PBEsol+DMFT predicts that Ba<sub>2</sub>V<sub>2</sub>Ni<sub>2</sub>AsP<sub>3</sub> (C2) has a maximum long-time d-shell magnetic moment in the paramagnetic phase of 0.853 μ_B, a largest instantaneous d-shell moment m<sub>inst</sub> of 2.036 μ_B and a mass enhancement m*/m of 1.796.
PBEsol+DMFT gives Y<sub>2</sub>CoAuC (Cmmm) a maximum long-time d-shell magnetic moment in the paramagnetic phase of 0.184 μ_B, a largest instantaneous d-shell moment m<sub>inst</sub> of 1.487 μ_B and a mass enhancement m*/m of 1.202.
PBEsol+DMFT predicts that N incorporated on the C sublattice (N<sub>C</sub>) (next to 3 Nb and 3 V) in TaNb<sub>4</sub>VC<sub>3</sub> (P3m1) (substituted fraction x = 1/12) has a maximum long-time d-shell magnetic moment in the paramagnetic phase of 0.174 μ_B and a largest instantaneous d-shell moment m<sub>inst</sub> of 1.818 μ_B.
PBEsol+DMFT predicts that Cs<sub>2</sub>NbI<sub>6</sub> (Fm-3m) has a maximum long-time d-shell magnetic moment in the paramagnetic phase of 0.990 μ_B and a largest instantaneous d-shell moment m<sub>inst</sub> of 1.748 μ_B.
PBEsol+DMFT gives Zr substituting for Hf in Hf2TiNi (P4/mmm) (1 in 16) a maximum long-time d-shell magnetic moment in the paramagnetic phase of 0.099 μ_B and a largest instantaneous d-shell moment m<sub>inst</sub> of 1.640 μ_B.
PBEsol+DMFT gives W substituting for Co in B2 CoFe (Pm-3m) (1 in 16) a maximum long-time d-shell magnetic moment in the paramagnetic phase of 2.277 μ_B and a largest instantaneous d-shell moment m<sub>inst</sub> of 2.597 μ_B.
PBEsol+DMFT predicts that MnCoGe (P31m) has a maximum long-time d-shell magnetic moment in the paramagnetic phase of 3.029 μ_B and a largest instantaneous d-shell moment m<sub>inst</sub> of 3.286 μ_B.
PBEsol+DMFT predicts that H<sub>2</sub>V<sub>2</sub>O<sub>5</sub> (100) (C2/m) (thickness t = 6.0 Å) has a maximum long-time d-shell magnetic moment in the paramagnetic phase of 0.829 μ_B, a largest instantaneous d-shell moment m<sub>inst</sub> of 1.589 μ_B and a mass enhancement m*/m of 3.856.
PBEsol+DMFT predicts that FeCoNi2 (P-3m1) has a maximum long-time d-shell magnetic moment in the paramagnetic phase of 1.973 μ_B and a largest instantaneous d-shell moment m<sub>inst</sub> of 2.460 μ_B.
PBEsol+DMFT gives a slab cut parallel to the (100) plane of WMoCr (≈9-Å-thick layer with the outermost Cr substituted by V, indices in the ordered crystal's lattice basis) a maximum long-time d-shell magnetic moment in the paramagnetic phase of 0.445 μ_B, a largest instantaneous d-shell moment m<sub>inst</sub> of 1.958 μ_B and a mass enhancement m*/m of 1.206.
PBEsol+DMFT predicts that a neutral vacancy on the In sublattice (V<sub>In</sub>) in InCoSb (F-43m) (24-atom host supercell) has a maximum long-time d-shell magnetic moment in the paramagnetic phase of 0.288 μ_B and a largest instantaneous d-shell moment m<sub>inst</sub> of 1.385 μ_B.
PBEsol+DMFT predicts that VZn<sub>7</sub> (Fm-3m) has a maximum long-time d-shell magnetic moment in the paramagnetic phase of 1.430 μ_B and a largest instantaneous d-shell moment m<sub>inst</sub> of 2.463 μ_B.
PBEsol+DMFT gives a slab cut parallel to the (0001) plane of Ir<sub>4</sub>Co (slab thickness ca. 11 Å, Miller indices {111} in the underlying cubic lattice, Pt substitution at the outermost Ir positions) a maximum long-time d-shell magnetic moment in the paramagnetic phase of 0.741 μ_B, a largest instantaneous d-shell moment m<sub>inst</sub> of 1.606 μ_B and a mass enhancement m*/m of 1.580.
PBEsol+DMFT gives a neutral Ni-on-Pt antisite (Ni<sub>Pt</sub>) (next to 6 Ni and 6 Pt) in CoPt<sub>4</sub>Ni<sub>3</sub> (C2/m) (24-atom host supercell) a maximum long-time d-shell magnetic moment in the paramagnetic phase of 1.711 μ_B and a largest instantaneous d-shell moment m<sub>inst</sub> of 1.949 μ_B.
PBEsol+DMFT predicts that Rh4InSe8 (F-43m) has a maximum long-time d-shell magnetic moment in the paramagnetic phase of 0.062 μ_B and a largest instantaneous d-shell moment m<sub>inst</sub> of 1.191 μ_B.
PBEsol+DMFT predicts that RhRu<sub>3</sub>Ni<sub>2</sub> (Pm) has a maximum long-time d-shell magnetic moment in the paramagnetic phase of 0.188 μ_B, a largest instantaneous d-shell moment m<sub>inst</sub> of 1.593 μ_B and a mass enhancement m*/m of 1.365.
PBEsol+DMFT gives a neutral vacancy on the Ti sublattice (V<sub>Ti</sub>) in TiWCo<sub>3</sub>Al<sub>3</sub> (P-4m2) (32-atom host supercell) a maximum long-time d-shell magnetic moment in the paramagnetic phase of 0.454 μ_B and a largest instantaneous d-shell moment m<sub>inst</sub> of 1.668 μ_B.
PBEsol+DMFT gives a neutral Mn vacancy in RbMnSe2 (I-4m2) (36-atom cell) a maximum long-time d-shell magnetic moment in the paramagnetic phase of 4.220 μ_B and a largest instantaneous d-shell moment m<sub>inst</sub> of 4.299 μ_B.
PBEsol+DMFT gives O incorporated on the N sublattice (O<sub>N</sub>) (site 2 of 3) in Zr<sub>3</sub>Nb<sub>2</sub>MoN<sub>6</sub> (P-6m2) (O doping level: 16.7%) a maximum long-time d-shell magnetic moment in the paramagnetic phase of 0.126 μ_B and a largest instantaneous d-shell moment m<sub>inst</sub> of 1.679 μ_B.
PBEsol+DMFT gives Ti incorporated on the Mo sublattice (Ti<sub>Mo</sub>) in D019 MoCo<sub>3</sub> (P6<sub>3</sub>/mmc) (substituted fraction x = 1/6) a maximum long-time d-shell magnetic moment in the paramagnetic phase of 0.230 μ_B and a largest instantaneous d-shell moment m<sub>inst</sub> of 1.763 μ_B.
PBEsol+DMFT gives a neutral Ta-on-Li antisite in LiTaCoAl (F-43m) (32-atom cell) a maximum long-time d-shell magnetic moment in the paramagnetic phase of 0.100 μ_B and a largest instantaneous d-shell moment m<sub>inst</sub> of 1.328 μ_B.
PBEsol+DMFT gives ZrMnGe (010) (Pnma) (thickness t = 7.4 Å) a maximum long-time d-shell magnetic moment in the paramagnetic phase of 3.390 μ_B and a largest instantaneous d-shell moment m<sub>inst</sub> of 3.563 μ_B.
PBEsol+DMFT gives Ti<sub>4</sub>CO<sub>5</sub> (P-1) a maximum long-time d-shell magnetic moment in the paramagnetic phase of 0.110 μ_B and a largest instantaneous d-shell moment m<sub>inst</sub> of 1.390 μ_B.
PBEsol+DMFT gives Pd incorporated on the Li sublattice (Pd<sub>Li</sub>) in CsLi<sub>2</sub>BiBr<sub>6</sub> (R-3) (substituted fraction x = 1/6) a maximum long-time d-shell magnetic moment in the paramagnetic phase of 0.762 μ_B and a largest instantaneous d-shell moment m<sub>inst</sub> of 0.900 μ_B.
PBEsol+DMFT gives V<sub>2</sub>IrTe<sub>6</sub> (100) (C2/m) (thickness t = 9.6 Å) a maximum long-time d-shell magnetic moment in the paramagnetic phase of 2.547 μ_B and a largest instantaneous d-shell moment m<sub>inst</sub> of 2.883 μ_B.
PBEsol+DMFT gives a neutral vacancy on the Hf sublattice (V<sub>Hf</sub>) (4-fold site) in Hf<sub>3</sub>ZrMn<sub>2</sub> (P4/mmm) (24-atom host supercell) a maximum long-time d-shell magnetic moment in the paramagnetic phase of 1.056 μ_B and a largest instantaneous d-shell moment m<sub>inst</sub> of 2.167 μ_B.
PBEsol+DMFT gives Co<sub>5</sub>NiAl<sub>2</sub> (Amm2) a maximum long-time d-shell magnetic moment in the paramagnetic phase of 0.578 μ_B, a largest instantaneous d-shell moment m<sub>inst</sub> of 1.506 μ_B and a mass enhancement m*/m of 1.869.
PBEsol+DMFT predicts that Co incorporated on the Li sublattice (Co<sub>Li</sub>) (site 2 of 2) in Li<sub>2</sub>ScRhO<sub>4</sub> (P2/m) (substituted fraction x = 1/8) has a maximum long-time d-shell magnetic moment in the paramagnetic phase of 1.901 μ_B and a largest instantaneous d-shell moment m<sub>inst</sub> of 1.943 μ_B.
PBEsol+DMFT gives a neutral vacancy on the S sublattice (v<sub>S</sub>) (site 6 of 7) in Mo<sub>2</sub>V<sub>2</sub>S<sub>7</sub>Te (P3m1) (36-atom host supercell) a maximum long-time d-shell magnetic moment in the paramagnetic phase of 0.612 μ_B and a largest instantaneous d-shell moment m<sub>inst</sub> of 1.862 μ_B.
PBEsol+DMFT predicts that Pd incorporated on the Te sublattice (Pd<sub>Te</sub>) (3-fold site) in GeAs<sub>2</sub>Te<sub>4</sub> (R-3m) (substituted fraction x = 1/16) has a maximum long-time d-shell magnetic moment in the paramagnetic phase of 0.021 μ_B and a largest instantaneous d-shell moment m<sub>inst</sub> of 0.710 μ_B.
PBEsol+DMFT gives the (100) surface of NbFe4B2 (Cmmm) (6.7 Å film) a maximum long-time d-shell magnetic moment in the paramagnetic phase of 1.955 μ_B and a largest instantaneous d-shell moment m<sub>inst</sub> of 2.425 μ_B.
PBEsol+DMFT gives Mn<sub>2</sub>CoAl (F-43m) a maximum long-time d-shell magnetic moment in the paramagnetic phase of 3.166 μ_B and a largest instantaneous d-shell moment m<sub>inst</sub> of 3.420 μ_B.